First-principles data

rhombohedral As2Cu3K2Rb [R-3m], V_{As}^{0} defect, 32 atoms/cell by DD-r2SCANH -> calculated maximum bandgap in the neighbourhood of the Fermi energy 1.172 eV, M_tot per cell 1 μ_B, maximum spin magnetic moment on a single atom 0.036 μ_B
cubic C4Hf3V [Pm-3m], Y_{Hf} defect, substitution level 1/12 by r2SCAN -> substitutional energy 2.14 eV
tetragonal LaMgSb2 [P4/nmm] by OFR2 -> N(E) within ~0.4 eV of EF 0.455 states/eV per atom
HfSTe, Lu_{Hf} defect (12-fold site) in a sheet, substitution level 1/12 by WC (remark: doubtful) -> electron work function 5.35 eV